We ran ωB97M-V/SMD//B3LYP-D4 on the wet-etch step in which aqueous F⁻ breaks the Ge-H bond of the germanium model cluster GeH(GeH3)(OH)-H (3 further explicit waters, etchant at 1 mol/L, an alternative to the lowest path found, associative path) (remark: this method missed its lab check; ωB97M-V's barriers for Ge and SiGe are far above those from measured etch rates) and found that its Gibbs energy barrier at 25 °C (largest rise from the reactants or any minimum reached first) is 154.3 kJ/mol.